First-principles data

Task: estimate the WC result for La2Pt2CuAuZn4 (space group P-4m2) (+2.25% uniaxial strain along [110]).
Answer: density of states N(E) averaged over approximately E_F ± 0.2 eV 0.560 states/eV per atom

Q: What does DFT-PBEsol give for BaZn2Si (space group P6_3/mmc)?
A: The bulk modulus K is 49 GPa.

Q: What does rigid-ion Morse (force field) give for Ba3Ti2O7 (space group Imm2) (remark: doubtful)?
A: The cell volume per atom is 14.3 A^3/atom.

Q: What does MACE-MPA-0 (machine-learned potential) give for Ta2N2SO (space group P-1)?
A: The cell volume per atom is 12.6 A^3/atom.

Task: estimate the DFT (LDA) result for antiperovskite FeCo3N (+1.2% uniaxial strain along [110]).
Answer: total magnetic moment per atom 1.44 Bohr magnetons per atom

Task: estimate the DFT (r2SCAN) result for Mo3Cd (space group Pm-3n).
Answer: theoretical density 10.22 g cm⁻³, mean nearest-neighbor separation 2.608 angstrom, length of lattice vector a 5.066 angstrom and ⟨d⟩ from the Cd site to its 12 NNs 2.832 angstrom

Task: estimate the hybrid DFT (HSE06) result for indium monoselenide (InSe) (space group P4_12_12).
Answer: theoretical minimum direct band gap 2.319 eV and median energy of optical excitations 4.690 eV
Measurements on InSe (hexagonal layered) find a smallest direct gap of 1.4 eV.

Task: estimate the r2SCAN+D3(BJ)-ATM+SOC result for Ta2W4C3N3 (space group P3m1).
Answer: density of states N(E) averaged over approximately E_F ± 0.4 eV 0.222 states/eV per atom

Q: What does DFT (r2SCAN) give for gallium niobate (GaNbO4) (space group C2/m) (+1.5% uniaxial strain along [100])?
A: The strain energy E_s is 1.601 meV atom⁻¹ and the σ_uniaxial (tensile > 0) is 2.657 GPa.

Task: estimate the DFT (LDA) result for CaAu5 (space group P6/mmm) (remark: doubtful).
Answer: density of states N(E) averaged over approximately E_F ± 0.2 eV 0.337 states/eV per atom

Task: estimate the HISS result for UNi4Al (space group F-43m).
Answer: cell volume per atom 12.9 A^3/atom

Q: What does HSE06+D3 give for C20H14N2 (space group P-1) (at 2 GPa)?
A: The theoretical minimum direct band gap is 2.888 eV and the reciprocal of the direction-averaged inverse hole effective mass is 2.504 m_0.

Task: estimate the DFT (r2SCAN) result for Ge2Si5C (space group P3m1).
Answer: cell volume per atom 18.1 A^3/atom

Q: What does PBEsol+DMFT give for Co2Al3 (space group P-3m1)?
A: The maximum dynamically screened moment of a d shell in the paramagnetic state is 0.173 Bohr magnetons, the maximum equal-time d-shell moment is 1.333 Bohr magnetons and the m*/m_band is 1.338.

Q: What does MS-PBEl give for Rh8CuNi (space group P4/mmm)?
A: The density of states N(E) averaged over approximately E_F ± 0.2 eV is 1.277 states/eV per atom.

Task: estimate the SCAN result for Cu4Al2InBS8 (space group C2) (+1% biaxial strain in the (001) plane, other dimensions held).
Answer: reciprocal of the direction-averaged inverse hole effective mass 0.914 m_0